Crystal & Symmetry & Case & Functional & Result \\
\hline
Th₂Fe₁₇H₃ & R-3m & Hf_Th, 1 out of 4 & GGA-PBEsol & average DOS within approximately ±0.4 eV of the Fermi level 1.228 states/eV per atom; spin polarisation of the electronic states near the Fermi level 1.43 %; net spin magnetic moment per cell 50.62 μ_B; highest spin moment of any atom 2.247 μ_B \\
Ni₂ZnSn₃Pb & Cm & - & DFT-LDA & average DOS within approximately ±0.4 eV of the Fermi level 0.414 states/eV per atom \\